First-principles data

## BaGe₃O₄ [#190]
TASK results
orientationally averaged effective hole mass (harmonic average): 0.868 m₀

## Mo₄SeTe₇ [#156], (0001)-plane biaxial strain: -1.2%
r2SCAN+rVV10 results
remark: doubtful: two programs disagree under rev-vdW-DF2
orientationally averaged effective hole mass (harmonic average): 1.964 m₀

## C₆H₄F₄Cl₂N₂ [#2]
r2SCAN+D3(BJ) results
remark: doubtful
orientationally averaged effective hole mass (harmonic average): 2.145 m₀

## C₅H₁₂N₂S [#14], external pressure of 1 GPa
r2SCAN+D3(BJ) results
remark: doubtful: two programs disagree under rVV10
orientationally averaged effective hole mass (harmonic average): 3.100 m₀

## Cs₂SnCl₅Br [#107], same cell size and shape as Cs₂GeCl₅Br
mBEEF results
remark: doubtful
orientationally averaged effective hole mass (harmonic average): 1.717 m₀

## CI3F [Pnma], at 4.5 GPa
rVV10 results
orientationally averaged effective hole mass (harmonic average): 0.777 m₀

## Ba₂YBiO₂Te₃ [#8]
r2SCAN results
remark: doubtful
orientationally averaged effective hole mass (harmonic average): 0.675 m₀

## CsK₂Au₃C₆ (cesium potassium gold carbide) [#12]
PBEsol results
orientationally averaged effective hole mass (harmonic average): 0.743 m₀

## Pb₂GeO₄ [#62]
r2SCAN results
orientationally averaged effective hole mass (harmonic average): 1.503 m₀

## MgAgAlSe₃ (magnesium silver aluminum selenide) [#8], ε = -3% along [010], all other strain components zero
MS0 results
orientationally averaged effective hole mass (harmonic average): 0.937 m₀

## K₂CdSiTe₄ [#42]
r2SCAN results
orientationally averaged effective hole mass (harmonic average): 0.647 m₀

## C₂N₂O₆S₂ [#15], external pressure of 1.5 GPa
HSE06+D3(BJ) results
remark: doubtful
orientationally averaged effective hole mass (harmonic average): 7.532 m₀